DFT results

At the optB86b-vdW level, Cd2Mg5O7 [No. 12] shows an average electron effective mass of 0.29 mₑ.

At the rev-vdW-DF2 level, ordered Sn0.5Ge0.5Te [No. 11] (remark: doubtful: the gap is so narrow that the bands may be inverted) shows an average electron effective mass of 0.13 mₑ.

At the DFT-LDA level, AlInO3 [No. 161] (uniaxially strained by +0.75% along [1-100]) shows an average electron effective mass of 0.29 mₑ.

According to GGA-PBE, Rb2Pd3S4 [Fddd] has an average electron effective mass of 1.08 mₑ.

At the GGA-PBE level, Sc3AlO6 [R3] (remark: doubtful) shows an average electron effective mass of 2.67 mₑ.

At the r²SCAN level, LaNaGe2O6 [No. 121] shows an average electron effective mass of 0.32 mₑ.

At the DFT-LDA level, AlGaIn2O6 [No. 187] shows an average electron effective mass of 0.25 mₑ.

At the GGA-PBE level, Al2GaInSb4 [No. 6] (uniaxially strained by -1.5% along [001]) (remark: doubtful: the gap is so narrow that the bands may be inverted) shows an average electron effective mass of 0.05 mₑ.

According to GGA-PBE, AlGa5P6 [No. 156] has an average electron effective mass of 0.17 mₑ.

At the rev-vdW-DF2 level, antifluorite dirubidium oxide shows an average electron effective mass of 0.35 mₑ.

According to RPBE, ZnMg5O6 [No. 10] has an average electron effective mass of 0.33 mₑ.

According to GGA-PBEsol, CsY2CuS4 [Cmcm] has an average electron effective mass of 0.68 mₑ.

At the PBE+D3(BJ) level, Zn2Mg2STe3 [No. 6] ((001) plane strained biaxially by +1.6%, remaining dimensions unchanged) shows an average electron effective mass of 0.12 mₑ.

At the SCAN level, ZnSn2GeO4 [Cm] (at 2 GPa) shows an average electron effective mass of 1.49 mₑ.

At the optB88-vdW level, PbGeS2 [No. 26] (uniaxially strained by -0.5% along [100]) shows an average electron effective mass of 0.61 mₑ.

According to DFT-LDA, SnHf2SiO8 [No. 119] (biaxially strained by +2% in the (100) plane) has an average electron effective mass of 0.56 mₑ.